Simulation summary

A Zn atom (bonded to 4 O at 1.99 to 2.13 Å) in amorphous Ga-Zn oxide (Ga:Zn = 1:2) (defect-free, quenched sample 5) was studied in LAK on r²SCAN geometries (remark: such values missed their lab check; a learned potential made the glass), where its ⁶⁷Zn quadrupolar coupling constant C_Q equals 26.5 MHz. Within r²SCAN, a Zn atom (bonded to 4 O; 3.26 Å from the defect) at an O vacancy (charge 0; the missing O was bonded to 4 In; nearest metals In at 1.4 Å, In at 2.0 Å, In at 2.4 Å, In at 2.5 Å and Zn at 3.3 Å) in amorphous In-Zn oxide (In:Zn = 1:1) (remark: such values missed their lab check; a learned potential made the glass) is found to have a ⁶⁷Zn quadrupolar coupling constant C_Q of 16.7 MHz and an asymmetry parameter η of the electric field gradient tensor of 0.26. A Zn atom (bonded to 4 O; 3.55 Å from the defect) (the lower in coupling of 2 such) at interstitial H (charge -1; as H on metal; nearest metals Zn at 1.6 Å, In at 1.9 Å, Zn at 2.7 Å, Zn at 3.0 Å and Zn at 3.1 Å) in amorphous indium zinc oxide with an atomic In:Zn ratio of 1:3 was studied in r²SCAN (remark: such values missed their lab check; a learned potential made the glass; usually not the lowest form at this charge), where its ⁶⁷Zn quadrupolar coupling constant C_Q equals -16.1 MHz and its asymmetry parameter η of the electric field gradient tensor equals 0.41. Within r²SCAN, a Zn atom (bonded to 4 O; 3.98 Å from the defect) at interstitial H (charge +1; as a hydroxyl; nearest metals Zn at 2.4 Å, Zn at 2.4 Å, Zn at 2.6 Å, Zn at 2.6 Å and In at 2.7 Å) in amorphous indium zinc oxide with an atomic In:Zn ratio of 1:5 (remark: such values missed their lab check; a learned potential made the glass) is found to have a ⁶⁷Zn quadrupolar coupling constant C_Q of 13.3 MHz and an asymmetry parameter η of the electric field gradient tensor of 0.51. Within HSE06 on r²SCAN geometries, a Zn atom (bonded to 4 O; 2.86 Å from the defect) at interstitial H (charge -1; as a hydroxyl; nearest metals Ga at 2.3 Å, Zn at 2.6 Å, Ga at 2.6 Å, In at 2.8 Å and Zn at 2.9 Å) in amorphous In-Ga-Zn oxide (In:Ga:Zn = 1:4:1) (remark: such values missed their lab check; a learned potential made the glass; metals trap two of the electrons, and in HSE06 such forms are almost never as stable as charge +1; includes a lasting rearrangement of the glass) is found to have a ⁶⁷Zn quadrupolar coupling constant C_Q of -26.5 MHz. Within r²SCAN with semicore states, a Zn atom (bonded to 4 O at 1.90 to 2.19 Å) in amorphous indium zinc oxide with an atomic In:Zn ratio of 2:1 (quenched sample no. 3, free of defects) (remark: such values missed their lab check; a learned potential made the glass) is found to have a ⁶⁷Zn quadrupolar coupling constant C_Q of 30.7 MHz. Within r²SCAN with semicore states, a Zn atom (bonded to 4 O at 1.92 to 2.08 Å) (the lower in coupling of 2 such) in amorphous Ga-Zn oxide (Ga:Zn = 1:5) (defect-free, quenched sample 6) (remark: such values missed their lab check; a learned potential made the glass) is found to have a ⁶⁷Zn quadrupolar coupling constant C_Q of 24.1 MHz. A Zn atom (neighbours O at 1.93, 1.94, 1.98 and 2.43 Å; nearest metal Zn at 2.92 Å; 3.85 Å from the defect) at an O vacancy (charge +2; the missing O was bonded to 3 In and 1 Zn; nearest metals Zn at 2.1 Å, In at 2.2 Å, In at 2.4 Å, In at 2.6 Å and In at 3.5 Å) in amorphous In-Ga-Zn oxide (In:Ga:Zn = 2:1:3) was studied in r²SCAN (remark: such values missed their lab check; a learned potential made the glass; includes a lasting rearrangement of the glass), where its ⁶⁷Zn quadrupolar coupling constant C_Q equals 40.1 MHz and its asymmetry parameter η of the electric field gradient tensor equals 0.17. A Zn atom (bonded to 3 O and 1 H; to 4 O without the defect; 1.77 Å from the defect) at an O vacancy holding two H (charge +2; as one H on metal and a hydroxyl; the missing O was bonded to 2 Ga and 1 Zn; nearest metals Ga at 1.5 Å, Zn at 2.4 Å, Ga at 2.5 Å, Zn at 3.1 Å and Zn at 3.3 Å) in amorphous Ga-Zn oxide (Ga:Zn = 1:1) was studied in LAK on r²SCAN geometries (remark: such values missed their lab check; a learned potential made the glass), where its ⁶⁷Zn quadrupolar coupling constant C_Q equals 20.9 MHz. Within LAK on r²SCAN geometries, a Zn atom (bonded to 4 O; 3.58 Å from the defect) at an O vacancy with one H 2.8 Å away (charge -1; as H on metal; the missing O was bonded to 3 Ga; the metals nearest to the vacant site are Ga at 1.5 Å, Ga at 1.6 Å, Ga at 2.3 Å, Ga at 2.9 Å and Ga at 3.1 Å) in amorphous gallium zinc oxide with an atomic Ga:Zn ratio of 5:1 (remark: such values missed their lab check; a learned potential made the glass; metals trap two of the electrons) is found to have a ⁶⁷Zn quadrupolar coupling constant C_Q of 31.1 MHz. Within LAK on r²SCAN geometries, a Zn atom (bonded to 5 O at 1.99 to 2.40 Å) in amorphous In-Ga-Zn oxide (In:Ga:Zn = 1:3:6) (defect-free, quenched sample 8) (remark: such values missed their lab check; a learned potential made the glass) is found to have a ⁶⁷Zn quadrupolar coupling constant C_Q of 9.8 MHz. Within r²SCAN, a Zn atom (bonded to 4 O; 2.59 Å from the defect) at interstitial H (charge -1; as a hydroxyl; nearest metals Ga at 2.4 Å, Zn at 2.5 Å, Zn at 2.6 Å, Zn at 2.6 Å and Ga at 2.7 Å) in amorphous gallium zinc oxide with an atomic Ga:Zn ratio of 2:1 (remark: such values missed their lab check; a learned potential made the glass; metals trap two of the electrons; includes a lasting rearrangement of the glass) is found to have a ⁶⁷Zn quadrupolar coupling constant C_Q of -15.7 MHz and an asymmetry parameter η of the electric field gradient tensor of 0.77. A Zn atom (bonded to 4 O; 3.25 Å from the defect) at an O vacancy holding two H (charge 0; as two H on metals; the missing O was bonded to 3 In and 1 Ga; nearest metals Ga at 1.9 Å, In at 2.3 Å, In at 2.4 Å, In at 2.8 Å and Zn at 3.3 Å) in amorphous InGaZnO4 of low density (5.53 g/cm³) was studied in LAK on r²SCAN geometries (remark: such values missed their lab check; a learned potential made the glass; includes a lasting rearrangement of the glass), where its ⁶⁷Zn quadrupolar coupling constant C_Q equals 23.5 MHz. A Zn atom (bonded to 4 O; 3.92 Å from the defect) at interstitial H (charge +1; as a hydroxyl; nearest metals Zn at 2.4 Å, Zn at 2.5 Å, Zn at 2.6 Å, In at 2.7 Å and Zn at 3.0 Å) in amorphous indium zinc oxide with an atomic In:Zn ratio of 1:2 was studied in r²SCAN (remark: such values missed their lab check; a learned potential made the glass), where its ⁶⁷Zn quadrupolar coupling constant C_Q equals -17.7 MHz and its asymmetry parameter η of the electric field gradient tensor equals 0.27. Within r²SCAN, a Zn atom (neighbours O at 1.83, 1.86 and 1.90 Å; nearest metal Ga at 3.10 Å; 2.39 Å from the defect) at an O vacancy (charge +2; the missing O was bonded to 1 In, 1 Ga and 1 Zn; nearest metals Zn at 2.4 Å, Ga at 2.8 Å, In at 2.9 Å, Ga at 3.1 Å and Ga at 3.2 Å) in amorphous In-Ga-Zn oxide (In:Ga:Zn = 1:2:1) (remark: such values missed their lab check; a learned potential made the glass) is found to have a ⁶⁷Zn quadrupolar coupling constant C_Q of 59.3 MHz and an asymmetry parameter η of the electric field gradient tensor of 0.27. Within r²SCAN, a Zn atom (bonded to 5 O and 1 H; to 5 O without the defect; 1.78 Å from the defect) at interstitial H (charge -1; as H on metal; nearest metals Zn at 1.6 Å, Zn at 1.8 Å, Zn at 2.7 Å, Zn at 3.0 Å and Ga at 3.1 Å) in amorphous In-Ga-Zn-O (In:Ga:Zn = 1:1:4) (remark: such values missed their lab check; a learned potential made the glass; usually not the lowest form at this charge) is found to have a ⁶⁷Zn quadrupolar coupling constant C_Q of 21.0 MHz and an asymmetry parameter η of the electric field gradient tensor of 0.33. Within r²SCAN, a Zn atom (neighbours O at 1.90, 1.95 and 2.08 Å; H at 1.61 Å; nearest metal In at 3.21 Å; 1.61 Å from the defect) at interstitial H (charge -1; as H on metal; nearest metals Zn at 1.6 Å, Ga at 1.8 Å, Zn at 2.9 Å, Ga at 3.0 Å and Ga at 3.3 Å) in amorphous In-Ga-Zn oxide (In:Ga:Zn = 1:1:2) (remark: such values missed their lab check; a learned potential made the glass; usually not the lowest form at this charge; includes a lasting rearrangement of the glass) is found to have a ⁶⁷Zn quadrupolar coupling constant C_Q of 19.0 MHz and an asymmetry parameter η of the electric field gradient tensor of 0.78. Within LAK on r²SCAN geometries, a Zn atom (bonded to 5 O at 1.99 to 2.15 Å) in amorphous In-Zn oxide (In:Zn = 5:1) (defect-free, quenched sample 3) (remark: such values missed their lab check; a learned potential made the glass) is found to have a ⁶⁷Zn quadrupolar coupling constant C_Q of -11.6 MHz.